Relaxed structures from a DFT study of SiBr3CH3 adsorbed on Si-terminated HfSi(210) (axes b < c < a)

They can include metastable forms and reference structures, such as a clean host or a free molecule. Learned potentials proposed many of the starting structures, and made any amorphous part.

A slab (Br3CH3Hf24Si25), relaxed in rev-vdW-DF2 with the first 20 atoms held:
56
Lattice="11.48 0 0 -4.7718 9.3161 0 0 0 25" pbc="T T F"
Si 0.788 1.233 6
Si 4.815 4.577 6
Si -1.598 5.891 6
Si 2.429 9.235 6
Hf 9.566 1.217 6.156
Hf 3.223 2.393 6.156
Hf 7.18 5.875 6.156
Hf 0.837 7.051 6.156
Hf 6.514 2.595 6.669
Hf 0.172 3.771 6.669
Hf 4.129 7.253 6.669
Hf -2.214 8.428 6.669
Si 4.923 0.411 6.825
Si 8.95 3.754 6.825
Si 2.537 5.069 6.825
Si 6.564 8.412 6.825
Si 2.329 3.303 8.543
Si 7.395 4.618 8.543
Si -0.057 7.961 8.543
Si 5.009 9.276 8.543
Hf 0.736 1.111 8.758
Hf 4.687 4.622 8.752
Hf -1.647 5.77 8.759
Hf 2.301 9.27 8.763
Hf 4.026 1.338 9.224
Hf 9.175 2.483 9.248
Hf 1.648 6.003 9.248
Si 0.076 3.762 9.345
Hf 6.79 7.144 9.252
Si -2.311 8.418 9.346
Si 6.452 2.525 9.374
Si 4.066 7.189 9.389
Hf 2.228 3.336 11.17
Hf 7.371 4.541 11.171
Hf -0.146 8.008 11.18
Hf 4.978 9.197 11.197
Si 4.938 3.319 11.277
Si -2.533 6.742 11.349
Si -0.15 2.083 11.351
Si 2.564 7.998 11.387
Hf 1.582 0.092 11.618
Hf -0.793 4.753 11.619
Hf 6.731 1.275 11.702
Hf 4.368 5.881 11.709
Si 3.959 1.205 12.018
Si 9.053 2.564 12.047
Si 1.595 5.862 12.063
Si 6.659 7.22 12.057
H 7.96 4.804 14.057
Br 4.246 4.871 14.533
Br 6.326 1.744 14.735
C 7.65 4.867 15.113
Si 6.108 3.899 15.432
H 7.483 5.923 15.371
H 8.455 4.45 15.737
Br 5.686 3.749 17.61

A slab (Br3CH3Hf24Si25), relaxed in rev-vdW-DF2 with the first 20 atoms held:
56
Lattice="11.48 0 0 -4.7718 9.3161 0 0 0 25" pbc="T T F"
Si 0.788 1.233 6
Si 4.815 4.577 6
Si -1.598 5.891 6
Si 2.429 9.235 6
Hf 9.566 1.217 6.156
Hf 3.223 2.393 6.156
Hf 7.18 5.875 6.156
Hf 0.837 7.051 6.156
Hf 6.514 2.595 6.669
Hf 0.172 3.771 6.669
Hf 4.129 7.253 6.669
Hf -2.214 8.428 6.669
Si 4.923 0.411 6.825
Si 8.95 3.754 6.825
Si 2.537 5.069 6.825
Si 6.564 8.412 6.825
Si 2.329 3.303 8.543
Si 7.395 4.618 8.543
Si -0.057 7.961 8.543
Si 5.009 9.276 8.543
Hf 0.739 1.107 8.767
Hf 4.685 4.614 8.75
Hf -1.646 5.765 8.757
Hf 2.298 9.272 8.753
Hf 4.027 1.339 9.238
Hf 9.179 2.487 9.248
Hf 1.64 5.996 9.232
Hf 6.795 7.144 9.251
Si 4.065 7.186 9.348
Si 6.449 2.527 9.351
Si 0.076 3.757 9.37
Si -2.302 8.413 9.357
Hf 2.24 3.328 11.175
Hf 7.366 4.526 11.183
Hf -0.149 7.99 11.222
Hf 4.985 9.182 11.186
Si 4.95 3.328 11.35
Si -2.538 6.726 11.333
Si 2.567 7.979 11.348
Si -0.152 2.074 11.355
Hf 1.584 0.086 11.627
Hf 6.731 1.241 11.618
Hf 4.362 5.903 11.611
Hf -0.795 4.742 11.703
Si 3.976 1.218 12.04
Si 9.022 2.517 12.043
Si 1.632 5.836 12.012
Si 6.657 7.199 12.07
Br -1.228 4.659 14.536
Br -0.277 8.198 14.547
H 2.175 5.604 14.84
Si -0.036 6.266 15.665
C 1.736 5.753 15.839
H 1.795 4.815 16.409
H 2.295 6.539 16.369
Br -1.011 6.452 17.656

A slab (Br3CH3Hf24Si25), relaxed in rev-vdW-DF2 with the first 20 atoms held:
56
Lattice="11.48 0 0 -4.7718 9.3161 0 0 0 25" pbc="T T F"
Si 0.788 1.233 6
Si 4.815 4.577 6
Si -1.598 5.891 6
Si 2.429 9.235 6
Hf 9.566 1.217 6.156
Hf 3.223 2.393 6.156
Hf 7.18 5.875 6.156
Hf 0.837 7.051 6.156
Hf 6.514 2.595 6.669
Hf 0.172 3.771 6.669
Hf 4.129 7.253 6.669
Hf -2.214 8.428 6.669
Si 4.923 0.411 6.825
Si 8.95 3.754 6.825
Si 2.537 5.069 6.825
Si 6.564 8.412 6.825
Si 2.329 3.303 8.543
Si 7.395 4.618 8.543
Si -0.057 7.961 8.543
Si 5.009 9.276 8.543
Hf 0.739 1.106 8.762
Hf 4.686 4.613 8.75
Hf -1.647 5.765 8.764
Hf 2.3 9.27 8.754
Hf 4.024 1.336 9.24
Hf 9.181 2.484 9.245
Hf 1.644 5.995 9.244
Hf 6.796 7.143 9.236
Si 6.451 2.525 9.349
Si 0.081 3.756 9.351
Si 4.067 7.187 9.354
Si -2.308 8.416 9.373
Hf 2.24 3.333 11.181
Hf 7.37 4.526 11.176
Hf -0.142 7.986 11.184
Hf 4.98 9.179 11.223
Si -0.151 2.07 11.343
Si 4.952 3.319 11.347
Si -2.527 6.73 11.355
Si 2.562 7.977 11.357
Hf 6.743 1.244 11.613
Hf -0.792 4.741 11.626
Hf 4.348 5.891 11.611
Hf 1.593 0.085 11.711
Si 4.016 1.188 12.044
Si 9.033 2.561 12.041
Si 6.653 7.162 12.006
Si 1.607 5.845 12.067
Br 1.607 0.433 14.57
Br 4.694 9.175 14.596
H 7.051 6.442 14.748
Si 6.602 8.679 15.657
C 6.943 6.861 15.76
H 6.106 6.363 16.271
H 7.869 6.695 16.33
Br 11.306 0.271 17.687

A slab (Br3CH3Hf24Si25), relaxed in rev-vdW-DF2 with the first 20 atoms held:
56
Lattice="11.48 0 0 -4.7718 9.3161 0 0 0 25" pbc="T T F"
Si 0.788 1.233 6
Si 4.815 4.577 6
Si -1.598 5.891 6
Si 2.429 9.235 6
Hf 9.566 1.217 6.156
Hf 3.223 2.393 6.156
Hf 7.18 5.875 6.156
Hf 0.837 7.051 6.156
Hf 6.514 2.595 6.669
Hf 0.172 3.771 6.669
Hf 4.129 7.253 6.669
Hf -2.214 8.428 6.669
Si 4.923 0.411 6.825
Si 8.95 3.754 6.825
Si 2.537 5.069 6.825
Si 6.564 8.412 6.825
Si 2.329 3.303 8.543
Si 7.395 4.618 8.543
Si -0.057 7.961 8.543
Si 5.009 9.276 8.543
Hf 0.737 1.108 8.755
Hf 4.686 4.614 8.759
Hf -1.65 5.767 8.762
Hf 2.299 9.274 8.754
Hf 4.031 1.341 9.236
Hf 9.176 2.484 9.243
Hf 1.641 6 9.244
Hf 6.792 7.144 9.249
Si 0.078 3.761 9.347
Si -2.309 8.416 9.347
Si 6.451 2.528 9.379
Si 4.063 7.19 9.355
Hf 2.235 3.337 11.177
Hf 7.36 4.525 11.218
Hf -0.155 7.99 11.18
Hf 4.976 9.194 11.182
Si -0.146 2.079 11.339
Si 4.942 3.321 11.353
Si -2.542 6.731 11.363
Si 2.553 7.987 11.357
Hf 1.581 0.084 11.619
Hf -0.795 4.746 11.625
Hf 4.347 5.904 11.617
Hf 6.74 1.242 11.695
Si 3.963 1.19 12.027
Si 9.062 2.546 12.029
Si 1.605 5.849 12.068
Si 6.64 7.218 12.051
H 3.999 3.063 14.407
Br 6.863 0.93 14.606
Br 7.11 4.6 14.746
C 4.268 2.965 15.471
Si 6.104 2.822 15.641
H 3.777 2.071 15.883
H 3.925 3.856 16.016
Br 6.72 2.609 17.765

A slab (Br3CH3Hf24Si25), relaxed in rev-vdW-DF2 with the first 20 atoms held:
56
Lattice="11.48 0 0 -4.7718 9.3161 0 0 0 25" pbc="T T F"
Si 0.788 1.233 6
Si 4.815 4.577 6
Si -1.598 5.891 6
Si 2.429 9.235 6
Hf 9.566 1.217 6.156
Hf 3.223 2.393 6.156
Hf 7.18 5.875 6.156
Hf 0.837 7.051 6.156
Hf 6.514 2.595 6.669
Hf 0.172 3.771 6.669
Hf 4.129 7.253 6.669
Hf -2.214 8.428 6.669
Si 4.923 0.411 6.825
Si 8.95 3.754 6.825
Si 2.537 5.069 6.825
Si 6.564 8.412 6.825
Si 2.329 3.303 8.543
Si 7.395 4.618 8.543
Si -0.057 7.961 8.543
Si 5.009 9.276 8.543
Hf 0.74 1.108 8.759
Hf 4.686 4.613 8.753
Hf -1.648 5.766 8.769
Hf 2.3 9.271 8.754
Hf 4.025 1.339 9.233
Hf 1.643 5.996 9.245
Hf 6.794 7.146 9.247
Hf 9.18 2.484 9.252
Si 6.452 2.527 9.352
Si 0.08 3.756 9.354
Si 4.065 7.185 9.354
Si -2.308 8.417 9.375
Hf 2.242 3.333 11.178
Hf 7.372 4.526 11.187
Hf -0.144 7.986 11.184
Hf 4.982 9.184 11.186
Si -0.147 2.07 11.34
Si 4.954 3.322 11.35
Si -2.534 6.732 11.361
Si 2.563 7.979 11.36
Hf 6.749 1.244 11.619
Hf -0.795 4.743 11.629
Hf 4.348 5.897 11.618
Hf 1.599 0.092 11.713
Si 4.015 1.19 12.025
Si 6.639 7.176 12.037
Si 9.045 2.543 12.069
Si 1.605 5.845 12.067
H 3.041 3.124 14.266
Br -3.581 9.266 14.551
H 1.482 3.399 15.111
C 2.518 3.051 15.233
Si 2.539 1.301 15.837
Br 4.583 0.44 15.851
H 3.032 3.69 15.966
Br 1.661 1.153 17.873
